{"compound": "Ti3VC2Si2", "space_group": "P3m1", "method": "PBEsol", "c33 [GPa]": 344.1, "c44 [GPa]": 166.2, "ν_H": 0.237, "polycrystalline longitudinal sound velocity [km/s]": 8.590, "S-wave velocity of the polycrystalline material [km/s]": 5.041, "Θ_D (elastic) [K]": 723.6}
{"compound": "Cs2RhF5", "space_group": "No. 123", "method": "HSEsol", "c33 [GPa]": 136.2, "c44 [GPa]": 12.41, "highest Gamma-point phonon wavenumber of the calculated cell [cm^-1]": 542.9, "ν_H": 0.263, "polycrystalline longitudinal sound velocity [km/s]": 3.243, "S-wave velocity of the polycrystalline material [km/s]": 1.838}
{"compound": "Mg2Sc2Cu3Zn", "space_group": "No. 115", "method": "PBEsol", "c33 [GPa]": 116.4, "c44 [GPa]": 62.91, "ν_H": 0.285, "polycrystalline longitudinal sound velocity [km/s]": 5.268, "S-wave velocity of the polycrystalline material [km/s]": 2.888, "Θ_D (elastic) [K]": 380.3}
{"compound": "ordered TiGa0.2Al0.8", "space_group": "No. 123", "method": "PBEsol", "c33 [GPa]": 183.3, "c44 [GPa]": 119.2, "ν_H": 0.250, "polycrystalline longitudinal sound velocity [km/s]": 7.058, "S-wave velocity of the polycrystalline material [km/s]": 4.076, "Θ_D (elastic) [K]": 538.6}
{"compound": "Pb3SnSe2Te2", "space_group": "No. 160", "method": "PBEsol", "c33 [GPa]": 70.66, "c44 [GPa]": 47.48, "ν_H": 0.253, "polycrystalline longitudinal sound velocity [km/s]": 3.339, "S-wave velocity of the polycrystalline material [km/s]": 1.920, "Θ_D (elastic) [K]": 203.7}
{"compound": "CsYIn2Br6", "space_group": "No. 146", "method": "PBEsol", "c33 [GPa]": 12.90, "c44 [GPa]": 4.54, "ν_H": 0.428, "polycrystalline longitudinal sound velocity [km/s]": 1.986, "S-wave velocity of the polycrystalline material [km/s]": 0.706, "Θ_D (elastic) [K]": 70.21}
{"compound": "NaCdP", "space_group": "P-6m2", "method": "PBEsol", "c33 [GPa]": 38.51, "c44 [GPa]": 2.48, "ν_H": 0.366}
{"compound": "SrCa4Mg", "space_group": "P4/mmm", "method": "HSE06", "c33 [GPa]": 19.40, "c44 [GPa]": 16.70, "ν_H": 0.262, "polycrystalline longitudinal sound velocity [km/s]": 4.115, "S-wave velocity of the polycrystalline material [km/s]": 2.337, "Θ_D (elastic) [K]": 222.6}